Calculated properties

| Formula | Symmetry | Functional | Remark | Total magnetic moment per atom [μB/atom] |
|---|---|---|---|---|
| Cu2InAlSe2S2 | P1 | r²SCAN | - | 0.00 |
| VAl2 | I4_1/amd | r²SCAN | - | 0.00 |
| Ba2NiRh | R3m | r2SCAN+rVV10 | the magnetic order is undecided | 0.16 |
| Ba3Y2O6 | I4/mmm | HSE | - | 0.00 |
| novgorodovaite (Ca2(C2O4)Cl2·2H2O) | - | r²SCAN | - | 0.00 |
| Cu8Ti15RuO40 | P1 | HSE | the magnetic order is undecided | 0.03 |
| Np3Si5 | P-62m | r²SCAN | - | 0.00 |
| beta-pyrochlore CsOs2O6 | - | r2SCAN+rVV10 | - | 0.00 |
| ZnSnF6 | R-3 | r²SCAN | - | 0.00 |
| Sr2Pt4SbAs2 | I-4m2 | r²SCAN | - | 0.00 |
| Tl5Nb2S4Br9 | Immm | r2SCAN+rVV10 | - | 0.00 |
| CdGa4P4S | R3m | HSE06+D3 | - | 0.00 |
| TcAl6 | Cmcm | r²SCAN | - | 0.00 |
| AlTeI | Pnma | r2SCAN+rVV10 | - | 0.00 |
| Rb24Pb7RuF48 | P-1 | r²SCAN | the magnetic order is undecided | 0.00 |
| orthorhombic LiGaSe2 | - | r2SCAN+rVV10 | - | 0.00 |
| FeNbTe3 | P2_1/m | r2SCAN+rVV10 | - | 0.00 |
| BiTa63N64 | Fm-3m | r²SCAN | - | 0.00 |
| Pt9Ag17Ge | R3m | r²SCAN | - | 0.00 |
| CaGe2O5 | Cmce | r2SCAN+rVV10 | - | 0.00 |
| Ba7PdW8O32 | P1 | B3LYP | - | 0.00 |
| CoO2H | R-3m | r²SCAN | - | 0.00 |
| Nb5Ge | Cmmm | DFT-LDA | - | 0.00 |
| YSb24As7S48 | Cm | r2SCAN+D4 | - | 0.00 |
| Li2CuGa2 | R-3m | r²SCAN | - | 0.00 |
| Ba5Mg4Au4 | I4/m | r²SCAN | - | 0.00 |
| ZnGeO3 ilmenite | - | optB86b-vdW | - | 0.00 |
| spinel Zn2SnO4 | Fd-3m | r²SCAN | - | 0.00 |
| Ni3Pt2 | Cmmm | r²SCAN | - | 0.68 |
| Ag4As2O5 | Pnna | HSE | - | 0.00 |
| Ti3V2Si3 | P6_3/mcm | GGA-PBEsol | - | 0.00 |
| Al2SiTe | C2/m | r²SCAN | - | 0.00 |